First-principles data

Q: What does RPBE on r2SCAN geometries give for dissolved Cr in NbN (space group P-6m2) (rich limits set by the pure elements or spontaneous vacancies, ignoring other compounds) (remark: the same calculation in r2SCAN missed its lab check)?
A: The activation energy for Nb-vacancy-mediated diffusion at equilibrium under Nb-rich conditions, referenced to the most stable site is 5.57 eV and the Q (V_Nb mechanism, equilibrium, N-rich, from the most stable site) is 3.66 eV.

Q: What does r2SCAN give for Re impurity in cubic CNb (space group Fm-3m) (chemical-potential range limited by precipitation of the pure elements or by vacancies forming spontaneously, without other compounds as competing phases) (remark: this method missed its lab check; this route is in doubt)?
A: The activation energy for Nb-vacancy-mediated diffusion at equilibrium under Nb-rich conditions, referenced to the most stable site is 7.16 eV and the Q (V_Nb mechanism, equilibrium, C-rich, from the most stable site) is 7.10 eV.